1. Pb at the Σ7 (321)[-111] symmetric tilt grain boundary in fcc Au, one solute atom per 0.95 nm²: PBEsol (remark: the same calculation in r2SCAN missed its lab check) solute segregation energy to the lowest-energy site from a substitutional site in bulk Au (negative if bound) -0.68 eV
2. a-SiO2 with a surface OH coverage of 4.1 per nm², reaction Ru(acac)2(CO)2 → Ru(acac)2(CO)* + CO (Ru(acac)2(CO)2 = bis(acetylacetonato)dicarbonylruthenium) at a full inhibitor layer of (dimethylamino)trimethylsilane (bound by SiMe3(NMe2) + H* → SiC3H9* + C2H7N; 2.8 per nm²), less one molecule per cell,, 1.45 nm² cell: ωB97M-V//r²SCAN+rVV10 (remark: not checked against measurements; an unconfirmed saddle; crowded by its periodic images; one patch of a glass that a learned potential made; the slab has a lower form) activation barrier from the adsorbed state 1.66 eV
3. scandium trialuminide (112) surface, L12 structure, unreconstructed, vicinal to (111), second lowest-energy edge termination in PBEsol at midway chemical potentials, whose least coordinated atom is Al with 7 neighbours, with 0.33 fewer Sc atoms per period than the crystal and its terraces would have: r²SCAN+rVV10 on rescaled PBEsol geometries (remark: not checked against measurements) work function φ 4.19 eV
4. cleavage of the Al–N bond by aqueous HF2⁻ in the Al(OH)2(H2O)-NHAl(OH)2(H2O) cluster model of AlN, 3 further explicit waters, etchant at 1 mol/L, a path on which the metal first binds the new group: r²SCAN-D4/SMD//B3LYP-D4 (remark: this method missed its lab check; includes the metal's uptake of water; the metal may hold too few waters; forms with a further bridge, which can be much lower, were left out) complexation free energy at 25 °C (reactant complex minus separated reactants) -15.8 kJ/mol, ΔG of TS1 for Al-F bond formation at 25 °C with respect to the separate reactants 11.5 kJ/mol, ΔG(INT1) at 25 °C relative to separated reactants (scissile bond intact, incoming non-water ligand coordinated to the metal) -41.7 kJ/mol, ΔG of TS2 vs. separated reactants (Al–F formation, 25 °C) -1.0 kJ/mol, ΔG(separated reactants → Int2) at 25 °C, with the bond still intact and a new ligand other than water on the metal -70.7 kJ/mol, ΔG(separated reactants → Al-N cleavage TS3) at 25 °C -28.0 kJ/mol